Simulation summary

Calculations on the reaction F* + H* → HF(g) (recombinative desorption) at the two atoms of one dimer (Ge-F and Ge-H) on Cl/Ge(001)-(2×1), Cl-covered everywhere but the reaction site (2.56 nm² surface cell) with HSE06-D3(BJ)//r²SCAN+rVV10 (remark: r2SCAN+rVV10 missed its lab check on barriers) yield an activation barrier of 1.76 eV and a reverse barrier (from the adsorbed products) of 0.84 eV.
With ωB97X-D3(BJ), we obtain for the activated complex through which SiH$_{2}$F$_{2}$ and AlH$_{3}$ exchange ligands in the gas phase to form SiH$_{3}$F and AlH$_{2}$F (reaction path with 2S+1 = 1) a magnitude of the imaginary frequency of 232 cm-1, a Si-Al distance (additional bond between the two reactants) of 2.75 Å, a Si-Al Mayer bond order (additional bond between the two reactants) of 0.21 and a total Hirshfeld charge on the first reactant's atoms of -0.07 e.
Calculations on an O atom (bonded to H and C; accepting an H bond from O, donating an H bond to O) of intact adsorbed hexafluoroacetylacetone (enol) on monoclinic HfO$_{2}$(001) hydroxylated to 7.6 bridged OH groups/nm² (areal coverage of 0.95 per square nanometer) with r²SCAN ΔSCF on r²SCAN+rVV10 geometries (remark: not checked against measurements; at best metastable, as a reacted form is lower) yield a core-level O 1s binding-energy shift (relative to O bonded to H and C in gaseous Hhfac) of -1.87 eV, an initial-state part of the O 1s shift (relative to O bonded to H and C in gaseous Hhfac) of -0.89 eV and a final-state (screening) part of the O 1s shift (relative to O bonded to H and C in gaseous Hhfac) of -0.98 eV.
Calculations on a Ga atom (neighbours O at 1.87, 1.87 and 1.91 Å; H at 1.62 Å; nearest metal Ga at 2.98 Å; 1.62 Å from the defect) at an O vacancy holding one H (charge -1; as H on metal; the missing O was bonded to 3 Ga; nearest metals Ga at 1.8 Å, Ga at 1.8 Å, Ga at 2.6 Å, Ga at 3.4 Å and Ga at 3.5 Å) in amorphous In-Ga-O with In:Ga = 1:5 with r²SCAN (remark: not checked against measurements; a learned potential made the glass; metals trap two of the electrons, and in HSE06 such forms are almost never as stable as charge +1; includes a lasting rearrangement of the glass; without the cell's charged background, about 0.2 eV higher per unit of positive charge; with the core hole its sign may differ) yield an initial-state Ga 1s binding-energy shift (relative to its element's mean in the defect-free film) of 0.73 eV and an initial-state Ga 1s binding-energy shift (relative to the same atom without the defect) of 0.35 eV.
With HSE06, we obtain for a pair made of a germanium atom occupying an aluminum lattice site and a zirconium atom occupying an aluminum lattice site in sapphire (Al$_{2}$O$_{3}$) (most stable geometry for each charge state) (remark: not checked against measurements) a lowest principal value of the elastic dipole (positive if it expands the crystal) (charge 0) of 27.4 eV, a middle principal value of the elastic dipole (positive if it expands the crystal) (charge 0) of 34.8 eV and a highest principal value of the elastic dipole (positive if it expands the crystal) (charge 0) of 34.8 eV.
With PBE0-D3(BJ) on r²SCAN+rVV10 geometries, we obtain for the reaction Al-N + NH3 → Al-NH2 + H-N of one molecule with one Al-N bond in Al$_{3}$O$_{3}$N with an amorphous structure (at one 1.88 Å bond picked for a low transition state and for a low product, with the attacked Al bonded to 4 O and 1 N, and the leaving N to 4 Al at angles of 89°, 109° and 110° to the bond) (remark: not checked against measurements; a learned potential made the glass; other bonds change too; the search is unsure in glasses with a metal) an energy of the molecule beside the bond before it reacts (relative to the free gas and the empty glass) of 0.24 eV.
With LAK on r²SCAN geometries, we obtain for P63mc AlN containing 3.0×10²¹ cm⁻³ of Sn_Al substitutional defects (6.25% of Al sites) (without spin-orbit coupling, periodic arrangement of neutral dopant atoms, undoped bulk r2SCAN cell dimensions) (remark: not checked against measurements) a calculated mean energy of the minority-spin impurity band in the gap (above the valence band edge) of 5.18 eV, a calculated bottom of the minority-spin impurity band in the gap (above the valence band edge) of 4.41 eV, a calculated top of the minority-spin impurity band in the gap (above the valence band edge) of 5.53 eV, a filling of the minority-spin impurity band in the gap of 0.0 %, a share on Sn of the minority-spin impurity band in the gap of 32 % and a share on Sn's neighbors of the minority-spin impurity band in the gap of 51 %.
Calculations on RhH(CO)$_{4}$* dissociation to Rh(CO)$_{4}$* + H* on NH/Rh(111) with 6.0 NH species/nm² (surface cell area 1.01 nm²) with harmonic transition-state theory on rev-vdW-DF2 (remark: this method missed its lab check on clean surfaces' barriers; a bond is so stretched that an adsorbate may be little more than its pieces; the layer rearranges into a higher form than its reference, and a lower one may exist; an adsorbed state may be short-lived; it may split as it lands; may be too fast, as any rise to the separated fragments isn't counted) yield a log10 of the forward rate constant in s⁻¹ (200 °C) of 13.0, a log10 of the forward rate constant in s⁻¹ (300 °C) of 13.1 and a log10 of the forward rate constant in s⁻¹ (400 °C) of 13.1.
With r²SCAN+rVV10, we obtain for a shorted FeCAP made of (111)-oriented Pca21 Hf$_{0.5}$Zr$_{0.5}$O$_{2}$ and Ru(0001) electrodes (6 cation planes thick, ordered alloy, hcp Ru strained to fit the film, abrupt single-domain model, polarization counted from cubic fluorite, with Mo in place of all the outermost cations and 1 O added for each outermost cation at its top interface, polarized toward the top interface) (remark: not checked against measurements; rough, as the potential in the film isn't linear; the film became distorted at an interface) an electric displacement field in the film's middle of 43.2 μC/cm².
With DD-PBE0 on HSE06 geometries, we obtain for N on O's site next to N on O's site in rutile GeO2 in P42/mnm (charge -1, spin 1/2, about C1 symmetry, nucleus: Ge with 5 O at 1.87 to 1.93 Å and 1 N at 1.90 Å, 1.9 Å from the atom with the most spin) a quadrupole coupling eQVzz/h of ⁷³Ge of 33.4 MHz and a net spin on the atom (in its Voronoi cell) of -0.005 electrons.
With B3LYP-D4/C-PCM, we obtain for breaking of the Sn–O bond in the SnO$_{2}$ model compound Sn(OH)$_{3}$-OSn(OH)$_{3}$ by ethanoic acid under aqueous conditions (microsolvated by 3 extra waters, 1 mol/L etchant, metal binds the entering ligand first) (remark: this method missed its lab check; the metal has fewer neighbors than in many solids, so may react far more easily than its film; the metal may hold too few waters; ωB97M-V's barriers on metals are below measured ones; forms with a further bridge, which can be much lower, were left out) a Gibbs energy rise at 25 °C (between the two points that set ωB97M-V's barrier) of 40.9 kJ/mol.
Calculations on the reaction Co(hfac)* + Cl* → CoCl(hfac)(g) at the added Co atom (originally bonded to 4 Cl) on CoCl$_{2}$(10-14) carrying one additional CoCl$_{2}$ formula unit (1.49 nm² surface cell) with HSE06-D3(BJ)//r²SCAN+rVV10 (remark: not checked against measurements) yield a desorption energy of the etch product of 1.62 eV.
Calculations on a Ga atom (bonded to 5 O; to 4 O without the defect; 3.85 Å from the defect) at an O vacancy holding two H (charge 0; as two H on metals; the missing O was bonded to 2 Ga; nearest metals Ga at 1.7 Å, Ga at 1.9 Å, Ga at 2.6 Å, In at 3.4 Å and In at 3.5 Å) in amorphous In-Ga-O with In:Ga = 1:2 with HSE06 on r²SCAN geometries (remark: such values missed their lab check; a learned potential made the glass; includes a lasting rearrangement of the glass) yield a quadrupole coupling C_Q of ⁷¹Ga of 16.8 MHz.
With HSE06 ΔSCF on r²SCAN+rVV10 geometries, we obtain for a C atom (bonded to 2 H, N and C; C-N 1.46 Å, C-C 1.52 Å; one of 7 alike) of intact adsorbed Hf(NEt2)4 on amorphous SiO2 with 4.1 F per nm² (coverage 0.69 per nm²) (remark: its lab check passed, but had no case like this; one small patch, and a learned potential made the glass; the surface is metastable, as it has a lower form) a core-level C 1s binding energy (from the vacuum level of the adsorbate-free surface, calibrated to one measured line) of 291.19 eV.
Calculations on the reactant complex of the gas-phase protolysis MoCp2Cl2 + HI → MoCp2ClI + HCl (calculated as a singlet) with r²SCAN-D4//ωB97X-D3(BJ) (remark: not checked against measurements) yield an enthalpy at 298 K relative to the separated reactants of -37.2 kJ/mol.
With RPBE//r²SCAN+rVV10, we obtain for the ligand transfer F* + Al(CH3)3 → CH3* + AlF(CH3)2, which hands CH3 to a top Hf atom (originally bonded to 6 F; already with 1 CH3 in place of as many F) on HfF$_{4}$(100) slab (1.52 nm² surface cell) (remark: not checked against measurements) an adsorption energy before reaction (negative if bound) of 0.15 eV, a reaction energy (from the separated reactants to the adsorbed products, before desorption) of 0.09 eV and a reaction energy (from the separated reactants to the separated products, in the surface's lowest form found) of 0.64 eV.
With PBE0-D3(BJ)//ωB97X-D3(BJ), we obtain for the gas-phase dissociative electron attachment e⁻ + ScH(NEtMe)2 → Sc(NEtMe)2⁻ + H (remark: not checked against measurements) a thermochemical threshold energy at 0 K of 2.55 eV.
With HSE06 at r²SCAN's lattice, we obtain for Be on Al's site next to Hf on Al's site in wurtzite AlN in P63mc (charge +1, C1 symmetry) a mean distance from Be to 3 N neighbours (for the defect's Be) of 1.706 Å.
Calculations on the recoil ejection of H from the surface of HCl-modified Si(100) (6.8 HCl nm⁻² added to the bare p(2×2) buckled-dimer surface) (hydrogen at a depth of 1.87 Å from the slab's highest atom, attached through 1 H–Si bond, recoiling perpendicularly outward, 0 K, 1.18 nm² cell) with PBEsol on r²SCAN geometries (remark: the same calculation in r2SCAN missed its lab check on differences between elements' cohesive energies) yield a frozen-atom removal energy (to take neutral H far away with every atom frozen) of 3.46 eV.
Calculations on the aqueous equilibrium [Ti(H2O)6]³⁺ + C4H4O6²⁻ ⇌ [Ti(C4H4O6)(H2O)4]⁺ + 2 H2O (ligand, in any protonation state: L-tartrate) with LC-ωPBE-D3(BJ)/SMD//B3LYP-D4 with no outer waters (remark: the same calculation in ωB97M-V/SMD missed its lab check; the method's mean absolute error on like measurements is 10.4 log units) yield a log10 of the binding constant at 25 °C of 20.7.
Calculations on the reaction O-H* + InMe2(dmp) → O-InMe(dmp)* + CH4 (first ligand exchange; dmp = 3-dimethylaminopropyl) on hydroxylated bixbyite In$_{2}$O$_{3}$(111) with 3.4×10¹⁴ cm⁻² bridging OH groups (1.78 nm² surface cell) with r²SCAN+rVV10 yield a length of the new In-O bond in the product of 2.23 Å.
Calculations on sigma-5 (310)[001] symmetric tilt grain boundary in fcc Cu with Cr impurity (Γ = 1/0.81 atoms/nm²) with PBEsol (remark: only its sign in r2SCAN was checked against measurements) yield a Rice-Wang change in the work of separation per solute atom (negative if embrittling) (solute at its most stable site on either fracture surface) of 0.61 eV.
With HISS, we obtain for an O vacancy with 2 H atoms added near the interface between HfSiO$_{4}$ and Si(001) (a-HfSiO$_{4}$ region, 0.4 Å from interface 1 (top face of Si(001) facing HfSiO$_{4}$)) (remark: one site in one model; its depth differs with its charge; not checked against measurements) a passivation reaction energy (negative if exothermic) exchanging atoms with H2 molecules (Fermi level at mid-gap of Si) of 0.00 eV.
With B2GP-PLYP-D3(BJ)//ωB97X-D3(BJ), we obtain for the gas-phase dissociation MgCp2(NH3) → MgCp2 + NH3 (remark: not checked against measurements) a bond dissociation energy at 0 K of 0.35 eV.